First-principles data

1. amorphous In-Ga mixed oxide with a molar In-to-Ga ratio of 1:1, O atom (neighbours Ga at 1.86 Å (which has 4 O), In at 2.20 Å (6 O), In at 2.30 Å (3 O), In at 2.56 Å (6 O); 5.27 Å from the defect) at an O vacancy holding one H (charge 0; as H on metal; the missing O was bonded to 3 In and 1 Ga; nearest metals Ga at 2.1 Å, In at 2.5 Å, In at 2.7 Å, In at 3.2 Å and In at 3.2 Å): DFT (r2SCAN) (remark: a learned potential made the glass; this form is never the stable one in HSE06) local s spin magnetization inside the PAW sphere 0.005 electrons, p-orbital spin population in the atom's PAW sphere 0.049 electrons
2. α-cristobalite SiO2(101) with 4.9 single silanols per nm², reaction O-H* + Ti(OEt)4 → O-Ti(OEt)3* + EtOH (first ligand exchange), 1.63 nm² cell: r2SCAN+rVV10 (remark: this method missed its lab check on barriers) reaction barrier with respect to the adsorbed initial state 0.19 eV, saddle-point energy relative to the reactant asymptote -1.30 eV, reverse activation barrier Ea,r with respect to the adsorbed products 0.46 eV, overall Ea (max. rise from any state to a later state, incl. desorption) 0.80 eV
3. H_i in a-In-Hf-O (In:Hf = 5:1), 155-atom cell, configuration 5: DD-PBE0 (remark: a learned potential made the glass; the activation energy is too high, to judge by measurements on In-Ga-Zn oxides) long-range migration barrier from the lowest-energy site, charge state +1 1.19 eV
4. anatase cell of 16 TiO₂ units with 1 Zn and 2 Ta occupying Ti positions, most stable ordering identified (P-4m2), optimized at zero stress, undistorted anatase axes labeled so that a ≤ b, single-domain state at 0 K and fixed strain: DFT (PBEsol) (remark: the same calculation in r2SCAN+rVV10 missed its lab check) effective k value along b over ±1 MV/cm 60.8, induced polarisation along the b axis at 1 MV/cm 5.29 μC cm⁻², Wst (1 MV/cm, E ∥ b) 2.61 J/cm³
5. wurtzite AlN [P63mc], Ga on Al's site next to interstitial N, charge +3, C1 symmetry: RPBE at r2SCAN's lattice (remark: the structure may be metastable in r2SCAN) length of the defect's N-N bond 1.143 Å
6. bare Al(111) surface, W atom (in C4O4W; bonded to 4 C, and to 4 Al of the surface) of the adsorbed product of the step W(CO)5* → W(CO)4* + CO* (earlier: W(CO)6 dissociates at its bond to CO), at a coverage of 0.91/nm²: RPBE ΔSCF on r2SCAN+rVV10 geometries (remark: its lab check passed, but had no case like this; its calibration, in a metal, may not carry over; the product may have lower forms; less sure for a transition metal in a compound) BE(W 4f7/2) relative to the Fermi edge with single-line experimental calibration 31.14 eV
7. initial complex formed between Ti(CH₃O)₃Br and CH₃OH in the gas phase before protolytic cleavage to Ti(CH₃O)₄ and HBr, singlet state: PW6B95-D3(BJ)//ωB97X-D3(BJ) (remark: not checked against measurements) H_rel (298 K, separated reactants as zero) -41.8 kJ/mol
8. amorphous indium gallium zinc oxide (In:Ga:Zn = 3:2:1 in atomic ratio) with interstitial oxygen, at a site where it rests at charge 0 as a peroxide ion, with O bonded to Ga at 1.89 Å, Ga at 2.06 Å, and O bonded to Ga at 2.08 Å, In at 2.15 Å, In at 2.34 Å: hybrid DFT (HSE06) (remark: a learned potential made the glass; not checked against measurements, and a related check on crystals missed; the RPA puts such levels lower in energy; one site in one model) (0/2-) charge transition level below the CBM 0.90 eV
9. tetragonal (P4mm) BaTiO₃(001) sandwiched between short-circuited Cr(001) electrodes, 17 cation planes thick, ending in BaO, bcc Cr strained to fit the film, started as one domain, polarity named as it started: HSE06 band edges on the r2SCAN+rVV10 line-up (remark: this method missed its lab check; the film split into two opposed domains, so its polarization and field are only means; carriers spilled into the film in r2SCAN+rVV10, so barriers and fields reflect a pinned band edge, not the interface; rough, as the potential in the film isn't linear) electron injection barrier at the electrode from which the polarization points away -0.06 eV, Schottky barrier for electrons ΦBn (P toward the contact) -0.08 eV, hole SBH at the interface on the tail side of the polarization vector 3.32 eV, hole SBH at the interface on the head side of the polarization vector 3.33 eV
10. the aqueous cleavage of the B-O bond of B(OH)2-OSi(OH)3 (a cluster model of borosilicate glass) by acid hydrolysis with H3O⁺, 4 further explicit waters, etchant at 1 mol/L, associative path: r2SCAN-D4/SMD//B3LYP-D4 (remark: this method missed its lab check; in ωB97M-V/SMD it lies below a neighboring minimum, so is no barrier from that side; probably too high, as the hydronium must stay beside the bond) ΔG of TS2 vs. separated reactants (H transfer, 25 °C) 52.2 kJ/mol
11. reaction Ti(N(CH3)2)2Cl2* → Ti(N(CH3)2)2Cl* + Cl* on Si-terminated C54-TiSi2(111) precovered with 3.7 N(CH3)2 per nm², A = 1.36 nm²: optB88-vdW//rev-vdW-DF2 (remark: the same calculation in rev-vdW-DF2 missed its lab check on clean surfaces' barriers; the saddle has no imaginary mode on a rigid slab; the surface itself rearranges; the layer rearranges into a higher form than its reference, and a lower one may exist; it binds differently on the clean surface) difference in gas-referenced transition-state energy between the covered and clean surfaces (covered − clean) 2.08 eV
12. post-reaction complex of the gas-phase protolysis Zr(N(CH₃)₂)4 + CH₃OH → Zr(N(CH₃)₂)3(CH₃O) + HN(CH₃)₂, singlet state: ωB97X-D3(BJ) H–N separation for the bond created by the reaction 1.02 Å, bond order (Mayer) of the H–N bond formed on going from reactants to products 0.94